Calculated properties

Calculations on the (001) face of LaCo4B4 (space group No. 86) (5.6-Å-thick slab) with MS-PBEl yield a vacuum work function of 3.78 eV.

With vdW-DF3-opt2, we obtain for ScCoBN (space group P4/nmm) a computed Eg of 0.00 eV.

Calculations on the (010) face of Ag3InSn2 (space group No. 63) (12.8-Å-thick slab) with DFT (PBEsol) yield a surface energy per unit area of 0.88 J/m^2.

With MS-B86bl, we obtain for a neutral iron vacancy (V_{Fe}) in Ba2FeTaO6 (barium iron tantalate) (space group No. 225) (calculated in a cell of 40 atoms) (remark: not the ground state) a total magnetic moment per cell of 14.07 μB and a highest spin magnetic moment among all atomic sites of 3.733 μB.